{"formula": "InPt2Sb", "sg": "Pmn2_1", "xc": "r2SCAN+rVV10", "density [g cm⁻³]": 13.46, "formation energy ΔEcp relative to the most competing phases [meV atom⁻¹]": 70, "cohesive energy of the solid [eV/atom]": 4.91, "density of states at the Fermi level [per eV per atom]": 0.25}
{"formula": "Y5C", "sg": "R-3m", "xc": "r2SCAN", "density [g cm⁻³]": 4.45, "formation energy ΔEcp relative to the most competing phases [meV atom⁻¹]": 3, "cohesive energy of the solid [eV/atom]": 4.91, "density of states at the Fermi level [per eV per atom]": 0.61}